Calculated properties

With B3LYP, we obtain for the lithium manganese nitride Li<sub>2</sub>MnN<sub>2</sub> (space group P-3m1) a computed largest energy gap near the Fermi level of 2.355 eV, a computed energy of the lowest unoccupied state relative to the highest occupied state of 2.355 eV and a highest spin magnetic moment among all atomic sites of 2.721 μ_B.

Calculations on substitutional Cu on the Ni site in NiAl (nickel monoaluminide) (space group P4/mmm) ((001)-oriented, in-plane biaxial strain of -1%, 1 of 16 sites doped) with GGA-PBE yield a unit cell dimension a of 2.864 Å, a lattice parameter c of 2.946 Å, a mean dopant–neighbour distance over the 8 closest atoms of 2.534 Å and a relative change in volume per atom of 0.420 %.

With r²SCAN+D4, we obtain for Bi<sub>4</sub>O<sub>4</sub>TeSe (space group Cmmm) an atomic volume of 19.3 Å^3/atom.

Calculations on the (111) surface of L12 Fe<sub>3</sub>Ni (film thickness 8.0 Å) with MEAM (force field) yield a specific surface energy of 2.00 J m⁻².